Calculated properties

According to r2SCAN+rVV10, cubic Ar (111) covered by cubic TiC (100) has a closest atomic contact across the interface of 3.29 Å and a dipole potential step across the interface of 0.48 eV.
According to r2SCAN+rVV10, cubic IrP3 (100) covered by cubic YMg (100) has a closest atomic contact across the interface of 2.55 Å and a dipole potential step across the interface of -2.37 eV.
At the r2SCAN+rVV10 level, rhombohedral LaAlO3 (10-14) covered by rock-salt InTe (110) shows a closest atomic contact across the interface of 2.18 Å and a dipole potential step across the interface of 0.20 eV.
At the r2SCAN+rVV10 level, rhombohedral ZnPtF6 (01-12) covered by cubic C (110) shows a closest atomic contact across the interface of 1.36 Å.
At the r2SCAN+rVV10 level, tetragonal GeO2 (110) covered by fcc Rh (100) shows a closest atomic contact across the interface of 1.97 Å and a dipole potential step across the interface of -1.71 eV.
At the r2SCAN+rVV10 level, P63/mmc MnSb(10-11) on P63/mmc InSe(0001) shows a closest atomic contact across the interface of 2.54 Å and a dipole potential step across the interface of -1.66 eV.
According to r2SCAN+rVV10, orthorhombic GdAlO3 (100) covered by cubic PdCu3 (110) has a closest atomic contact across the interface of 1.88 Å and a dipole potential step across the interface of 0.01 eV.
At the r2SCAN+rVV10 level, Pm-3m Sr3SnO(100) on P42/nmc ZrO2(001) shows a closest atomic contact across the interface of 2.42 Å and a dipole potential step across the interface of -1.05 eV.